Calculated properties

We ran r2SCAN+rVV10//rev-vdW-DF2 on C2(ads) on NbSi2(10-12) with Si termination (remark: the same calculation in rev-vdW-DF2 missed its lab check) and found that its formation energy w.r.t. CH4(g) + H2(g) is 3.63 eV.
We ran r2SCAN with HSE06 band edges on interstitial As in monoclinic HfO2 [P21/c] (remark: a lower state may be missing; the host's gap may be too narrow) and found that its transition level ε(-1/+1) measured from the VBM is 4.11 eV, its transition level ε(-1/+1) measured down from the CBM is 1.58 eV, its transition level ε(-3/-1) measured from the VBM is 4.31 eV and its transition level ε(-3/-1) measured down from the CBM is 1.37 eV.
We ran rev-vdW-DF2//r2SCAN+rVV10 on the etch step (*NH)2(*O)SiF + H(g) → (*NH)(*O)SiHF + *NH• (H• breaking the Si-N back bond, from the Si side; NH in place of two of the site's O neighbours) on α-cristobalite SiO2(101) with 4.9 single silanols per nm² (1.63 nm² cell) (remark: not checked against measurements) and found that its adsorption energy before reaction (negative if bound) is -0.08 eV.
We ran RPBE//rev-vdW-DF2 on splitting of chemisorbed SiBr2Cl into adsorbed SiBrCl and a bromine adatom on Si-terminated TaSi2(10-12) and found that its energy barrier for the surface reaction from the adsorbed initial state is 0.18 eV.
We ran r²SCAN on an O atom (bonded to 2 Ga and 1 Zn; 2.84 Å from the defect) at interstitial H (charge -1; as a hydroxyl; nearest metals Ga at 2.3 Å, Ga at 2.5 Å, Ga at 2.6 Å, Zn at 3.1 Å and Zn at 3.1 Å) in a-Ga-Zn-O (cation ratio Ga:Zn = 1:2) (remark: such values missed their lab check; a learned potential made the glass; metals trap two of the electrons, and in HSE06 such forms are almost never as stable as charge +1; the sign means little, as η is near 1) and found that its NQCC C_Q for ¹⁷O is 4.18 MHz and its η (EFG) is 0.94.
We ran harmonic transition-state theory on optB88-vdW//rev-vdW-DF2 on the dissociation of adsorbed MoNBr into adsorbed MoBr and N on Mo/N-terminated β-Mo2N(001) (remark: the same calculation in rev-vdW-DF2 missed its lab check on barriers; the surface itself rearranges) and found that its log10 k_f(200 °C) in s⁻¹ is 5.2, its log10 k_f(300 °C) in s⁻¹ is 6.5, its log10 k_f(400 °C) in s⁻¹ is 7.5 and its log10 of the reverse rate constant in s⁻¹ at 300 °C, per site at unit coverages is 10.1.
We ran RPBE//rev-vdW-DF2 on CH3CH(CH2)NC(CH3)NCH(CH3)CH3* → CH3CH(CH)NC(CH3)NCH(CH3)CH3* + H* on Al/Co-terminated CoAl(110) (remark: the program warned about an electronic state) and found that its energy barrier for the surface reaction from the adsorbed initial state is 0.43 eV.
We ran LC-ωPBE-D3(BJ)/SMD//B3LYP-D4 on the aqueous cleavage of the Al-O bond of AlF2(H2O)-OAl(OH)2(H2O) (a cluster model of Al2O3) by HF (3 further explicit waters, etchant at 1 mol/L, a path on which the metal first binds the new group) (remark: this method missed its lab check; the change with temperature is unreliable; the metal has fewer neighbors than in many solids, so may react far more easily than its film; the metal may hold too few waters; ωB97M-V's barriers on metals are below measured ones; forms with a further bridge, which can be much lower, were left out) and found that its log10 of the Eyring rate constant per bond (s⁻¹) at 80 °C and 1 M etchant is 8.3.
When the perovskite polymorph of KTaO3 ((001) film at +2% biaxial strain, space group Amm2) is calculated with r2SCAN+rVV10 (remark: not checked against measurements), the strain energy relative to the unstrained cell is 58.0 meV per formula unit and the average biaxial stress (+ tensile, − compressive) is 6.1 GPa.
We ran harmonic transition-state theory on r2SCAN+rVV10//rev-vdW-DF2 on MoO2Cl2* → MoO2Cl* + Cl* on Mo(110) precovered with 7.1 CH3/nm² (in-plane cell area 1.12 nm²) (remark: the same calculation in rev-vdW-DF2 missed its lab check on clean surfaces' barriers; the layer rearranges into a higher form than its reference, and a lower one may exist; may be too fast, as any rise to the separated fragments isn't counted) and found that its log10 k_f(200 °C) in s⁻¹ is 10.8, its log10 k_f(300 °C) in s⁻¹ is 11.1, its log10 k_f(400 °C) in s⁻¹ is 11.4 and its log10 of the probability of reaction per impinging gas molecule at 300 °C, provided the layer does not block it is 0.0.
We ran HSE06 on r2SCAN geometries on an O atom (bonded to 1 In, 1 Ga and 1 Zn; 2.93 Å from the defect) at interstitial H (charge -1; as a hydroxyl; nearest metals In at 2.4 Å, Zn at 2.5 Å, Ga at 2.6 Å, Zn at 2.9 Å and In at 3.0 Å) in amorphous InGaZnO4 (remark: such values missed their lab check; a learned potential made the glass; the structure isn't a minimum in HSE06; it may ionize in a larger cell; metals trap two of the electrons, and in HSE06 such forms are almost never as stable as charge +1) and found that its NQCC C_Q for ¹⁷O is 5.71 MHz.
We ran r2SCAN + T-matrix and Boltzmann transport on a platinum atom occupying an aluminum lattice site in AlN (charge state -3, off-center Pt, free-carrier scattering neglected, defect concentration 1×10²⁰ cm⁻³) (remark: this method missed its lab check on dopants that give free carriers; the defect's scattering is probably a little low) and found that its mean phonon-defect scattering rate τ⁻¹ at a frequency of 2 THz is 490 ns⁻¹, its mean phonon-defect scattering rate τ⁻¹ at a frequency of 3 THz is 330 ns⁻¹, its mean phonon-defect scattering rate τ⁻¹ at a frequency of 4 THz is 65 ns⁻¹, its mean phonon-defect scattering rate τ⁻¹ at a frequency of 6 THz is 170 ns⁻¹, its mean phonon-defect scattering rate τ⁻¹ at a frequency of 8 THz is 210 ns⁻¹ and its mean phonon-defect scattering rate τ⁻¹ at a frequency of 12 THz is 190 ns⁻¹.
We ran HSE on substitutional aluminum paired with substitutional gallium in Si (ground-state structure at each charge state q) and found that its V_rel (q = 0) is 10.9 Å^3, its rate of change of formation energy with (001) in-plane biaxial tensile strain at charge 0 is -84 meV/%, its dE_f/dε for uniaxial stress ∥ [110] (ε > 0 in tension, q = 0, min. over orientations) is -81 meV/% and its strain derivative of the defect formation energy for uniaxial stress along [110] (tensile strain positive), charge state 0, maximum over defect orientations is 3 meV/%.
We ran harmonic free energies on rev-vdW-DF2 on a layer of adsorbed NH3 on Ni/Si-terminated NiSi(010) (lattice parameters b < a < c) (in-plane cell area 1.16 nm²) (remark: not checked against measurements; rough, and ignores reactions) and found that its thermodynamic equilibrium coverage (T = 200 °C, p = 10 Pa NH3) is 0.0 per nm², its thermodynamic equilibrium coverage (T = 300 °C, p = 10 Pa NH3) is 0.0 per nm² and its thermodynamic equilibrium coverage (T = 400 °C, p = 10 Pa NH3) is 0.0 per nm².
We ran ωB97M-V/SMD//B3LYP-D4 with 12 explicit outer waters on the aqueous equilibrium [VO2F2]⁻ + HF + H2O ⇌ [VOF3(OH)(H2O)]⁻ (remark: not checked against measurements, and ωB97M-V/SMD's mean absolute error on binding constants is 1.8 log units) and found that its decimal logarithm of the equilibrium constant K at 25 °C is 0.7 and its standard reaction free energy ΔG° at 25 °C is -3.8 kJ/mol.
We ran r2SCAN+rVV10 on the polar Pca2₁ phase of Hf0.5Zr0.5O2 with 12.5 cat.% Gd and compensating vacancies on 3.12% of O sites ((111) film, -2% biaxial strain, one Hf14Zr14Gd4O62 SQS) and found that its effective coordination number of O is 3.4 and its average bond length of O is 2.137 angstrom.